Crystal, Case, Theory, Remark, "Common logarithm of the reaction probability per surface collision from the gas phase at 300 °C, layer blocking not included"
reaction Rh(cod)(Cp)* → Rh(cyclo[CH2CH2CHCHCH2CHCHCH])(Cp)* + H* on Rh(111) precovered with 5.1 O per nm², "1.57 nm² cell, cod: 1,5-cyclooctadiene", harmonic transition-state theory on RPBE//rev-vdW-DF2, "any barrier to entering the layer is left out; may be too fast, as any rise to the separated fragments isn't counted", -10.4
the reaction Cu(hfac)2* → Cu(hfac)* + hfac* on Al-terminated θ-CuAl2(001) precovered with 0.5 hfac per nm², "1.83 nm² cell, hfac: hexafluoroacetylacetonate", harmonic transition-state theory on r2SCAN+rVV10//rev-vdW-DF2, "the same calculation in rev-vdW-DF2 missed its lab check on clean surfaces' barriers; the surface itself rearranges; no saddle was found on the path; may be too fast, as any rise to the separated fragments isn't counted", 0.0